Computed values

compound & functional & remark & ΔG$_{ads}$ (harmonic approximation, 200 °C, 10 Pa) [eV] & ΔG$_{ads}$ (harmonic approximation, 300 °C, 10 Pa) [eV] & ΔG$_{ads}$ (harmonic approximation, 400 °C, 10 Pa) [eV] \\
\hline
AlH$_2$F adsorbate on the Al/Rh-terminated RhAl(110) facet & RPBE//rev-vdW-DF2 & the same calculation in rev-vdW-DF2 missed its lab check on binding energies & -1.42 & -1.19 & -0.96 \\
ring fragment cyclo[CH(SiI$_3$)CHCHCHCH] adsorbed on the Si-terminated NbSi$_2$(10$\bar{1}$2) facet & rev-vdW-DF2 & this method missed its lab check on binding energies & 0.02 & 0.35 & 0.68 \\
CH3C(CH2)OH adsorbed on Mo(110) & r2SCAN+rVV10//rev-vdW-DF2 & the same calculation in rev-vdW-DF2 missed its lab check on binding energies & -0.80 & -0.51 & -0.23 \\
Ni(CO)$_4$/Ni(111) adsorption system & optB88-vdW//rev-vdW-DF2 & the same calculation in rev-vdW-DF2 missed its lab check on binding energies; some starts fell apart, so it may be short-lived & -1.40 & -1.14 & -0.88 \\